Relaxed structures from a DFT study of interstitial Mo inside the layer in free-standing monolayer MoSi2N4

They can include metastable forms and reference structures, such as a clean host or a free molecule. Learned potentials proposed many of the starting structures, and made any amorphous part.

A slab (Mo37N144Si72, charge +2), relaxed in HSE06:
253
Lattice="17.2989 0 0 -8.6494 14.9813 0 0 0 23" pbc="T T F"
N 0.001 3.401 7.942
N -5.704 13.281 7.943
N 5.705 13.281 7.942
N 1.444 0.834 8.009
N 4.326 0.829 8.048
N 7.209 0.832 8.045
N 10.091 0.832 8.045
N 12.974 0.829 8.048
N 15.856 0.834 8.01
N 2.881 3.332 8.048
N 5.766 3.329 8.044
N 8.65 3.33 8.042
N 11.534 3.329 8.044
N 14.419 3.331 8.048
N -1.444 5.847 8.037
N 1.446 5.847 8.037
N 4.326 5.827 8.045
N 7.209 5.826 8.042
N 10.091 5.826 8.042
N 12.975 5.827 8.045
N -2.881 8.324 8.041
N 0.001 8.33 8.036
N 2.882 8.324 8.041
N 5.766 8.323 8.045
N 8.65 8.324 8.044
N 11.534 8.323 8.045
N -4.308 10.807 8.037
N -1.435 10.817 8.036
N 1.436 10.817 8.036
N 4.309 10.807 8.037
N 7.205 10.821 8.048
N 10.095 10.821 8.048
N -2.863 13.31 8.037
N 0.001 13.315 8.041
N 2.864 13.31 8.037
N 8.65 13.314 8.009
Si 0 1.745 8.372
Si -7.138 14.109 8.372
Si 7.139 14.109 8.372
Si 2.898 1.673 8.537
Si 5.773 1.667 8.532
Si 8.65 1.668 8.53
Si 11.527 1.667 8.531
Si 14.402 1.673 8.538
Si -1.448 4.193 8.513
Si 1.449 4.193 8.513
Si 4.33 4.166 8.531
Si 7.21 4.163 8.528
Si 10.09 4.163 8.528
Si 12.97 4.166 8.531
Si -2.887 6.667 8.53
Si 0.001 6.674 8.524
Si 2.889 6.667 8.53
Si 5.769 6.657 8.53
Si 8.65 6.657 8.528
Si 11.531 6.657 8.53
Si -4.319 9.147 8.53
Si 4.32 9.147 8.529
Si 7.207 9.149 8.531
Si 10.093 9.149 8.531
Si -1.439 9.156 8.526
Si 1.441 9.156 8.526
Si -5.742 11.631 8.513
Si -2.869 11.645 8.524
Si 2.871 11.645 8.524
Si 5.744 11.631 8.513
Si 8.65 11.636 8.537
Si 0.001 11.65 8.526
Si -4.294 14.14 8.513
Si -1.431 14.149 8.53
Si 1.432 14.149 8.53
Si 4.295 14.14 8.513
N 0 1.92 10.148
N -6.986 14.022 10.148
N 6.988 14.022 10.148
N 2.874 1.659 10.277
N 5.767 1.666 10.271
N 8.65 1.668 10.269
N 11.533 1.666 10.271
N 14.426 1.659 10.277
N -1.447 4.202 10.261
N 1.448 4.202 10.261
N 4.326 4.161 10.271
N 7.209 4.162 10.268
N 10.091 4.162 10.268
N 12.974 4.161 10.271
N -2.887 6.666 10.269
N 0.001 6.675 10.264
N 2.888 6.666 10.269
N 5.77 6.657 10.269
N 8.65 6.658 10.268
N 11.531 6.657 10.269
N -4.32 9.148 10.269
N 4.321 9.148 10.269
N -1.439 9.156 10.266
N 1.44 9.156 10.266
N 7.209 9.155 10.271
N 10.091 9.155 10.271
N -5.734 11.627 10.261
N -2.868 11.644 10.264
N 2.869 11.644 10.264
N 5.736 11.627 10.261
N 0.001 11.65 10.266
N 8.65 11.663 10.277
N -4.286 14.135 10.261
N -1.433 14.149 10.269
N 1.434 14.149 10.269
N 4.288 14.135 10.261
Mo 0.001 0 10.475
Mo 8.65 0.003 11.5
Mo 4.324 2.496 11.5
Mo 7.209 2.499 11.5
Mo 10.091 2.499 11.5
Mo 12.976 2.496 11.5
Mo -1.44 2.565 11.5
Mo 1.441 2.565 11.5
Mo -2.889 5.011 11.5
Mo 0.001 5.029 11.5
Mo 2.891 5.011 11.5
Mo 5.769 4.994 11.5
Mo 8.65 4.994 11.5
Mo 11.531 4.994 11.5
Mo -1.442 7.5 11.5
Mo 1.443 7.5 11.5
Mo 4.327 7.49 11.5
Mo 7.21 7.489 11.5
Mo 10.09 7.489 11.5
Mo 12.973 7.49 11.5
Mo -5.754 9.973 11.5
Mo -2.875 9.983 11.5
Mo 0.001 9.988 11.5
Mo 2.877 9.983 11.5
Mo 5.756 9.973 11.5
Mo 8.65 9.989 11.5
Mo -7.148 12.451 11.5
Mo -4.294 12.467 11.5
Mo -1.433 12.481 11.5
Mo 1.434 12.481 11.5
Mo 4.295 12.467 11.5
Mo 7.15 12.452 11.5
Mo -5.707 14.947 11.5
Mo 5.709 14.947 11.5
Mo -2.864 14.979 11.5
Mo 2.866 14.979 11.5
Mo 0.001 0 12.525
N 2.874 1.659 12.723
N 5.767 1.666 12.73
N 8.65 1.668 12.731
N 11.533 1.666 12.729
N 14.426 1.659 12.723
N -1.447 4.202 12.739
N 1.448 4.202 12.739
N 4.326 4.161 12.729
N 7.209 4.162 12.732
N 10.091 4.162 12.732
N 12.974 4.161 12.729
N -2.887 6.666 12.731
N 0.001 6.675 12.736
N 2.888 6.666 12.731
N 5.77 6.657 12.731
N 8.65 6.658 12.732
N 11.53 6.657 12.731
N -4.32 9.148 12.731
N 4.321 9.148 12.731
N -1.439 9.156 12.734
N 1.44 9.156 12.734
N 7.209 9.155 12.729
N 10.091 9.155 12.73
N -5.734 11.627 12.739
N -2.868 11.644 12.736
N 2.869 11.644 12.736
N 5.735 11.627 12.739
N 0.001 11.65 12.734
N 8.65 11.663 12.723
N -4.286 14.135 12.739
N -1.433 14.149 12.731
N 1.434 14.149 12.731
N 4.287 14.135 12.739
N 0.001 1.92 12.852
N -6.986 14.022 12.852
N 6.988 14.022 12.852
Si 2.898 1.673 14.463
Si 5.773 1.667 14.469
Si 8.65 1.668 14.47
Si 11.527 1.667 14.469
Si 14.402 1.673 14.463
Si -1.448 4.193 14.487
Si 1.449 4.193 14.487
Si 4.33 4.166 14.469
Si 7.21 4.163 14.472
Si 10.09 4.163 14.472
Si 12.97 4.166 14.469
Si -2.887 6.667 14.47
Si 0.001 6.674 14.476
Si 2.888 6.667 14.47
Si 5.769 6.657 14.47
Si 8.65 6.657 14.472
Si 11.531 6.657 14.471
Si -4.319 9.147 14.471
Si 4.32 9.147 14.47
Si 7.207 9.149 14.469
Si 10.093 9.149 14.469
Si -1.439 9.156 14.474
Si 1.44 9.156 14.474
Si -5.742 11.631 14.487
Si -2.869 11.645 14.476
Si 2.87 11.645 14.476
Si 5.743 11.631 14.487
Si 8.65 11.636 14.463
Si 0.001 11.65 14.474
Si -4.294 14.14 14.487
Si -1.431 14.149 14.471
Si 1.432 14.149 14.47
Si 4.295 14.14 14.487
Si 0.001 1.745 14.628
Si -7.138 14.109 14.628
Si 7.139 14.109 14.628
N 1.444 0.834 14.991
N 4.326 0.829 14.952
N 7.209 0.832 14.955
N 10.091 0.832 14.955
N 12.974 0.829 14.952
N 15.856 0.834 14.992
N 2.881 3.332 14.952
N 5.766 3.329 14.956
N 8.65 3.33 14.958
N 11.534 3.329 14.956
N 14.419 3.332 14.952
N -1.445 5.847 14.963
N 1.446 5.847 14.963
N 4.325 5.827 14.955
N 7.209 5.826 14.958
N 10.091 5.826 14.958
N 12.975 5.827 14.955
N -2.881 8.324 14.959
N 0.001 8.33 14.964
N 2.882 8.324 14.959
N 5.766 8.323 14.955
N 8.65 8.324 14.956
N 11.534 8.323 14.955
N -4.308 10.807 14.963
N -1.435 10.817 14.964
N 1.436 10.817 14.964
N 4.309 10.807 14.963
N 7.205 10.821 14.952
N 10.095 10.821 14.952
N -2.863 13.31 14.963
N 0.001 13.315 14.959
N 2.864 13.31 14.963
N 8.65 13.315 14.991
N 0 3.401 15.058
N -5.704 13.281 15.058
N 5.705 13.281 15.057

A slab (Mo37N144Si72, charge +1, net moment 1 μB), relaxed in HSE06:
253
Lattice="17.2989 0 0 -8.6494 14.9813 0 0 0 23" pbc="T T F"
N 0.001 3.402 7.927
N -5.702 13.28 7.926
N 5.704 13.281 7.928
N 1.45 0.837 7.986
N 4.327 0.829 8.042
N 7.209 0.832 8.042
N 10.091 0.832 8.042
N 12.973 0.829 8.044
N 15.852 0.836 7.989
N 2.881 3.332 8.043
N 5.766 3.329 8.042
N 8.65 3.33 8.039
N 11.534 3.329 8.042
N 14.419 3.333 8.043
N -1.444 5.847 8.034
N 1.446 5.847 8.034
N 4.325 5.827 8.042
N 7.209 5.826 8.04
N 10.091 5.826 8.039
N 12.975 5.827 8.042
N -2.881 8.324 8.038
N 0.001 8.33 8.034
N 2.882 8.324 8.038
N 5.766 8.322 8.042
N 8.65 8.324 8.042
N 11.534 8.322 8.042
N -4.308 10.806 8.033
N -1.435 10.817 8.033
N 1.437 10.817 8.034
N 4.309 10.806 8.034
N 7.205 10.82 8.043
N 10.096 10.82 8.043
N -2.863 13.309 8.033
N 0.001 13.315 8.038
N 2.864 13.309 8.034
N 8.651 13.308 7.986
Si 0.001 1.741 8.373
Si -7.141 14.111 8.372
Si 7.143 14.11 8.374
Si 2.894 1.671 8.535
Si 5.771 1.665 8.535
Si 8.65 1.667 8.533
Si 11.529 1.666 8.536
Si 14.406 1.671 8.537
Si -1.444 4.189 8.514
Si 1.445 4.189 8.514
Si 4.328 4.165 8.535
Si 7.209 4.162 8.532
Si 10.091 4.162 8.532
Si 12.972 4.165 8.535
Si -2.886 6.666 8.532
Si 0.001 6.672 8.528
Si 2.887 6.666 8.533
Si 5.768 6.657 8.533
Si 8.65 6.657 8.532
Si 11.531 6.657 8.533
Si -4.319 9.148 8.532
Si 4.321 9.148 8.533
Si -1.439 9.156 8.529
Si 1.441 9.156 8.529
Si 7.207 9.151 8.535
Si 10.093 9.151 8.535
Si -5.743 11.636 8.514
Si -2.871 11.645 8.527
Si 2.872 11.645 8.528
Si 5.745 11.636 8.514
Si 8.65 11.64 8.535
Si 0.001 11.65 8.529
Si -4.299 14.138 8.513
Si -1.433 14.148 8.532
Si 1.434 14.148 8.533
Si 4.3 14.138 8.515
N 0 1.913 10.129
N -6.994 14.025 10.128
N 6.995 14.026 10.13
N 2.879 1.662 10.273
N 5.767 1.664 10.271
N 8.65 1.667 10.269
N 11.532 1.664 10.272
N 14.42 1.663 10.275
N -1.445 4.197 10.259
N 1.446 4.198 10.259
N 4.325 4.162 10.271
N 7.208 4.162 10.268
N 10.091 4.162 10.268
N 12.975 4.163 10.271
N -2.886 6.666 10.269
N 0.001 6.674 10.265
N 2.886 6.666 10.269
N 5.769 6.657 10.269
N 8.65 6.658 10.268
N 11.531 6.657 10.269
N -4.319 9.149 10.269
N 4.32 9.149 10.269
N -1.439 9.156 10.266
N 1.44 9.156 10.266
N 7.207 9.154 10.271
N 10.092 9.155 10.271
N -5.736 11.63 10.258
N -2.869 11.644 10.264
N 2.87 11.645 10.265
N 5.738 11.631 10.26
N 0.001 11.65 10.266
N 8.65 11.657 10.274
N -4.291 14.135 10.258
N -1.433 14.148 10.269
N 1.434 14.148 10.269
N 4.293 14.135 10.26
Mo 0.001 0.001 10.48
Mo 8.65 0.001 11.5
Mo 4.324 2.496 11.5
Mo 7.209 2.498 11.499
Mo 10.091 2.499 11.5
Mo 12.975 2.497 11.5
Mo -1.447 2.556 11.501
Mo 1.448 2.555 11.5
Mo -2.886 5.01 11.5
Mo 0 5.024 11.5
Mo 2.887 5.009 11.5
Mo 5.768 4.994 11.5
Mo 8.65 4.994 11.499
Mo 11.531 4.994 11.5
Mo -4.325 7.49 11.499
Mo -1.442 7.499 11.5
Mo 1.442 7.499 11.5
Mo 4.326 7.49 11.5
Mo 7.209 7.489 11.5
Mo 10.09 7.489 11.499
Mo -5.754 9.977 11.499
Mo -2.876 9.983 11.499
Mo 0 9.988 11.5
Mo 2.877 9.983 11.5
Mo 5.755 9.977 11.5
Mo 8.65 9.988 11.499
Mo -7.16 12.45 11.499
Mo -4.299 12.47 11.499
Mo -1.434 12.481 11.499
Mo 1.435 12.481 11.5
Mo 4.3 12.47 11.5
Mo 7.162 12.45 11.5
Mo -5.712 14.958 11.499
Mo -2.868 14.976 11.499
Mo 2.869 14.976 11.5
Mo 5.714 14.958 11.501
Mo 0.002 0 12.52
N 2.879 1.662 12.726
N 5.768 1.664 12.728
N 8.65 1.667 12.73
N 11.532 1.665 12.728
N 14.421 1.663 12.726
N -1.445 4.198 12.741
N 1.446 4.198 12.741
N 4.325 4.162 12.728
N 7.208 4.162 12.73
N 10.091 4.162 12.73
N 12.975 4.163 12.728
N -2.886 6.666 12.73
N 0 6.674 12.735
N 2.886 6.666 12.731
N 5.769 6.657 12.73
N 8.65 6.658 12.73
N 11.531 6.657 12.73
N -4.319 9.149 12.73
N 4.32 9.149 12.731
N -1.439 9.157 12.733
N 1.44 9.157 12.734
N 7.208 9.155 12.728
N 10.092 9.155 12.728
N -5.737 11.631 12.74
N -2.869 11.645 12.734
N 2.87 11.645 12.735
N 5.738 11.631 12.741
N 0 11.65 12.733
N 8.65 11.657 12.726
N -4.291 14.135 12.74
N -1.433 14.148 12.73
N 1.434 14.148 12.73
N 4.292 14.135 12.741
N 0.001 1.912 12.872
N -6.993 14.025 12.87
N 6.995 14.025 12.872
Si 2.894 1.671 14.464
Si 5.771 1.665 14.464
Si 8.65 1.667 14.466
Si 11.529 1.665 14.464
Si 14.405 1.671 14.465
Si -1.445 4.189 14.486
Si 1.445 4.189 14.486
Si 4.328 4.165 14.464
Si 7.209 4.162 14.467
Si 10.091 4.162 14.467
Si 12.972 4.165 14.464
Si -2.886 6.666 14.467
Si 0 6.672 14.472
Si 2.887 6.666 14.467
Si 5.768 6.657 14.466
Si 8.65 6.658 14.467
Si 11.531 6.658 14.466
Si -4.32 9.149 14.467
Si 4.32 9.148 14.467
Si -1.44 9.156 14.471
Si 1.44 9.156 14.471
Si 7.207 9.151 14.464
Si 10.093 9.151 14.464
Si -5.744 11.636 14.485
Si -2.871 11.645 14.472
Si 2.872 11.645 14.472
Si 5.745 11.636 14.486
Si 8.65 11.64 14.464
Si 0 11.65 14.471
Si -4.299 14.138 14.485
Si -1.433 14.149 14.467
Si 1.434 14.149 14.467
Si 4.3 14.138 14.486
Si -0.001 1.742 14.627
Si -7.141 14.111 14.626
Si 7.141 14.112 14.627
N 1.448 0.837 15.011
N 4.327 0.829 14.957
N 7.209 0.832 14.957
N 10.09 0.832 14.957
N 12.973 0.829 14.957
N 15.85 0.838 15.015
N 2.881 3.333 14.957
N 5.765 3.329 14.957
N 8.65 3.33 14.959
N 11.534 3.329 14.957
N 14.418 3.333 14.957
N -1.445 5.848 14.966
N 1.445 5.847 14.966
N 4.325 5.827 14.957
N 7.209 5.826 14.959
N 10.091 5.826 14.959
N 12.974 5.828 14.957
N -2.881 8.324 14.962
N 0 8.33 14.966
N 2.882 8.324 14.962
N 5.766 8.322 14.957
N 8.65 8.324 14.957
N 11.534 8.323 14.957
N -4.308 10.807 14.966
N -1.436 10.817 14.966
N 1.436 10.817 14.966
N 4.309 10.806 14.966
N 7.204 10.82 14.957
N 10.096 10.82 14.956
N -2.863 13.309 14.966
N 0 13.315 14.961
N 2.863 13.309 14.966
N 8.65 13.31 15.012
N 0 3.403 15.074
N -5.703 13.281 15.072
N 5.703 13.28 15.074

A slab (Mo37N144Si72), relaxed in HSE06:
253
Lattice="17.2989 0 0 -8.6494 14.9813 0 0 0 23" pbc="T T F"
N 0.001 3.405 7.909
N -5.7 13.279 7.909
N 5.702 13.279 7.909
N 1.454 0.84 7.963
N 4.329 0.829 8.038
N 7.21 0.832 8.039
N 10.09 0.832 8.039
N 12.971 0.829 8.038
N 15.846 0.84 7.963
N 2.882 3.335 8.038
N 5.766 3.329 8.04
N 8.65 3.33 8.037
N 11.534 3.329 8.04
N 14.418 3.335 8.038
N -1.444 5.848 8.03
N 1.446 5.848 8.03
N 4.326 5.828 8.039
N 7.209 5.826 8.037
N 10.091 5.826 8.037
N 12.975 5.828 8.039
N -2.881 8.324 8.035
N 0.001 8.33 8.031
N 2.882 8.324 8.035
N 5.766 8.322 8.039
N 8.65 8.325 8.04
N 11.534 8.322 8.039
N -4.307 10.807 8.03
N -1.435 10.817 8.031
N 1.437 10.817 8.031
N 4.309 10.807 8.03
N 7.203 10.819 8.038
N 10.097 10.819 8.038
N -2.862 13.309 8.03
N 0.001 13.315 8.035
N 2.864 13.309 8.03
N 8.65 13.303 7.963
Si 0.001 1.739 8.371
Si -7.143 14.112 8.37
Si 7.144 14.113 8.371
Si 2.891 1.669 8.534
Si 5.769 1.664 8.539
Si 8.65 1.666 8.536
Si 11.531 1.664 8.539
Si 14.409 1.669 8.534
Si -1.44 4.186 8.515
Si 1.442 4.186 8.515
Si 4.326 4.164 8.539
Si 7.209 4.162 8.535
Si 10.092 4.162 8.535
Si 12.974 4.164 8.539
Si -2.885 6.665 8.536
Si 0.001 6.671 8.531
Si 2.886 6.665 8.536
Si 5.768 6.658 8.536
Si 8.65 6.659 8.535
Si 11.532 6.658 8.536
Si -4.319 9.15 8.536
Si -1.439 9.157 8.532
Si 1.441 9.157 8.532
Si 4.321 9.15 8.536
Si 7.206 9.154 8.539
Si 10.094 9.154 8.539
Si -5.745 11.641 8.515
Si -2.872 11.646 8.531
Si 2.873 11.646 8.531
Si 5.746 11.641 8.515
Si 8.65 11.644 8.533
Si 0.001 11.651 8.532
Si -4.304 14.137 8.515
Si -1.434 14.148 8.536
Si 1.435 14.148 8.536
Si 4.305 14.137 8.515
N 0.001 1.905 10.108
N -7 14.03 10.108
N 7.001 14.03 10.108
N 2.884 1.665 10.271
N 5.769 1.663 10.272
N 8.65 1.667 10.27
N 11.532 1.663 10.272
N 14.416 1.665 10.271
N -1.443 4.194 10.257
N 1.444 4.194 10.257
N 4.324 4.164 10.272
N 7.208 4.162 10.269
N 10.092 4.162 10.269
N 12.976 4.164 10.272
N -2.884 6.666 10.269
N 0.001 6.673 10.266
N 2.886 6.666 10.269
N 5.769 6.658 10.27
N 8.65 6.659 10.269
N 11.532 6.658 10.27
N -4.319 9.15 10.269
N -1.439 9.157 10.266
N 1.44 9.157 10.266
N 4.32 9.15 10.269
N 7.206 9.155 10.272
N 10.094 9.155 10.272
N -5.739 11.635 10.257
N -2.87 11.645 10.266
N 2.871 11.645 10.266
N 5.74 11.635 10.257
N 0.001 11.65 10.266
N 8.65 11.652 10.27
N -4.296 14.135 10.257
N -1.434 14.147 10.269
N 1.435 14.147 10.269
N 4.297 14.135 10.257
Mo 0.001 0 10.483
Mo 8.65 0.001 11.5
Mo -1.454 2.545 11.5
Mo 1.455 2.545 11.5
Mo 4.325 2.497 11.5
Mo 7.209 2.498 11.5
Mo 10.091 2.498 11.5
Mo 12.975 2.497 11.5
Mo -2.882 5.008 11.5
Mo 0.001 5.018 11.5
Mo 2.883 5.008 11.5
Mo 5.768 4.994 11.5
Mo 8.65 4.994 11.5
Mo 11.532 4.994 11.5
Mo -4.324 7.491 11.5
Mo -1.441 7.499 11.5
Mo 1.442 7.499 11.5
Mo 4.326 7.491 11.5
Mo 7.209 7.49 11.5
Mo 10.091 7.49 11.5
Mo -5.753 9.982 11.5
Mo -2.876 9.984 11.5
Mo 0.001 9.988 11.5
Mo 2.877 9.984 11.5
Mo 5.754 9.982 11.5
Mo 8.65 9.988 11.5
Mo -7.172 12.449 11.5
Mo 7.174 12.449 11.5
Mo -4.303 12.473 11.5
Mo -1.434 12.481 11.5
Mo 1.435 12.481 11.5
Mo 4.304 12.473 11.5
Mo -5.718 14.969 11.5
Mo -2.871 14.974 11.5
Mo 2.872 14.974 11.5
Mo 5.719 14.969 11.5
Mo 0.001 0.001 12.517
N 2.884 1.665 12.729
N 5.769 1.663 12.728
N 8.65 1.667 12.73
N 11.532 1.663 12.728
N 14.416 1.665 12.729
N -1.443 4.194 12.743
N 1.444 4.194 12.743
N 4.324 4.164 12.728
N 7.208 4.162 12.731
N 10.092 4.162 12.731
N 12.976 4.164 12.728
N -2.884 6.666 12.731
N 0.001 6.673 12.734
N 2.886 6.666 12.731
N 5.769 6.658 12.73
N 8.65 6.659 12.731
N 11.532 6.658 12.73
N -4.319 9.15 12.731
N -1.439 9.157 12.734
N 1.44 9.157 12.734
N 4.32 9.15 12.731
N 7.206 9.155 12.728
N 10.094 9.155 12.728
N -5.739 11.635 12.743
N -2.87 11.645 12.734
N 2.871 11.645 12.734
N 5.74 11.635 12.743
N 0.001 11.65 12.734
N 8.65 11.652 12.729
N -4.296 14.135 12.743
N -1.434 14.147 12.731
N 1.435 14.147 12.731
N 4.297 14.135 12.743
N 0 1.905 12.892
N -7 14.03 12.892
N 7.001 14.03 12.892
Si 2.891 1.669 14.466
Si 5.769 1.664 14.461
Si 8.65 1.666 14.464
Si 11.531 1.664 14.461
Si 14.409 1.669 14.466
Si -1.44 4.186 14.485
Si 1.442 4.186 14.485
Si 4.326 4.164 14.461
Si 7.208 4.162 14.465
Si 10.092 4.162 14.465
Si 12.974 4.164 14.461
Si -2.885 6.665 14.464
Si 0.001 6.671 14.469
Si 2.886 6.665 14.464
Si 5.768 6.658 14.464
Si 8.65 6.659 14.465
Si 11.532 6.658 14.464
Si -4.32 9.15 14.464
Si -1.439 9.157 14.469
Si 1.441 9.157 14.468
Si 4.321 9.15 14.464
Si 7.206 9.154 14.461
Si 10.094 9.154 14.461
Si -5.745 11.641 14.485
Si -2.872 11.646 14.469
Si 2.873 11.646 14.469
Si 5.746 11.641 14.485
Si 8.65 11.644 14.466
Si 0.001 11.651 14.468
Si -4.304 14.137 14.485
Si -1.434 14.148 14.464
Si 1.435 14.148 14.464
Si 4.305 14.137 14.485
Si 0.001 1.739 14.63
Si -7.143 14.112 14.629
Si 7.144 14.112 14.629
N 1.454 0.84 15.037
N 4.329 0.829 14.962
N 7.21 0.832 14.96
N 10.09 0.832 14.96
N 12.971 0.829 14.962
N 15.846 0.84 15.037
N 2.882 3.335 14.962
N 5.766 3.329 14.959
N 8.65 3.33 14.963
N 11.534 3.329 14.959
N 14.418 3.335 14.962
N -1.444 5.848 14.97
N 1.446 5.848 14.97
N 4.326 5.828 14.961
N 7.209 5.826 14.963
N 10.091 5.826 14.963
N 12.975 5.828 14.96
N -2.881 8.324 14.965
N 0.001 8.33 14.969
N 2.882 8.324 14.965
N 5.766 8.322 14.96
N 8.65 8.325 14.959
N 11.534 8.322 14.96
N -4.307 10.807 14.97
N -1.435 10.817 14.969
N 1.436 10.817 14.969
N 4.308 10.807 14.97
N 7.203 10.819 14.962
N 10.097 10.819 14.962
N -2.862 13.309 14.97
N 0.001 13.315 14.965
N 2.864 13.309 14.97
N 8.65 13.303 15.037
N 0.001 3.405 15.091
N -5.7 13.279 15.091
N 5.702 13.279 15.091
